Computed values

CuCo2Y2 (Immm, no. 71) by DFT-r2SCAN -> electric field gradient V_zz at Cu -5.92 ×10²¹ V/m², EFG asymmetry parameter η at the Cu site 0.21, magnitude of e²qQ/h at the Cu site 31.5 MHz, highest nuclear quadrupole resonance frequency of copper 15.9 MHz
CuMgInF6 (P42nm) by DFT-r2SCAN -> electric field gradient V_zz at Cu 1.59 ×10²¹ V/m², EFG asymmetry parameter η at the Cu site 0.18, magnitude of e²qQ/h at the Cu site 8.47 MHz, highest nuclear quadrupole resonance frequency of copper 4.26 MHz, electric field gradient V_zz at Mg 0.65 ×10²¹ V/m², EFG asymmetry parameter η at the Mg site 0.50
C10H9CdNO8 (P-1, no. 2) by r2SCAN+rVV10 -> electric field gradient V_zz at N -1.93 ×10²¹ V/m², EFG asymmetry parameter η at the N site 0.31, magnitude of e²qQ/h at the N site 0.952 MHz, highest nuclear quadrupole resonance frequency of nitrogen 0.789 MHz, electric field gradient V_zz at Cd -8.10 ×10²¹ V/m², EFG asymmetry parameter η at the Cd site 0.32
Rh3RuCa2Si4 (P-4m2, no. 115) by DFT-r2SCAN -> electric field gradient V_zz at Ca -2.46 ×10²¹ V/m², EFG asymmetry parameter η at the Ca site 0.10, magnitude of e²qQ/h at the Ca site 2.43 MHz, highest nuclear quadrupole resonance frequency of calcium 0.519 MHz, electric field gradient V_zz at Ru 4.36 ×10²¹ V/m², EFG asymmetry parameter η at the Ru site 0.00
Ag6Pd6Sr (Immm, no. 71) by DFT-r2SCAN -> electric field gradient V_zz at Sr 0.95 ×10²¹ V/m², EFG asymmetry parameter η at the Sr site 0.69, magnitude of e²qQ/h at the Sr site 7.02 MHz, highest nuclear quadrupole resonance frequency of strontium 1.12 MHz
ordered LaIn0.2Ga0.8 (P4/mmm, no. 123) by DFT-r2SCAN -> electric field gradient V_zz at In -2.11 ×10²¹ V/m², EFG asymmetry parameter η at the In site 0.00, magnitude of e²qQ/h at the In site 39.4 MHz, highest nuclear quadrupole resonance frequency of indium 6.56 MHz
SnNiF6 (R-3, no. 148) by r2SCAN+U -> electric field gradient V_zz at F 13.9 ×10²¹ V/m², EFG asymmetry parameter η at the F site 0.25
VP3 (Imm2) by DFT-r2SCAN -> electric field gradient V_zz at V -2.06 ×10²¹ V/m², EFG asymmetry parameter η at the V site 0.98, magnitude of e²qQ/h at the V site 2.59 MHz, highest nuclear quadrupole resonance frequency of vanadium 0.498 MHz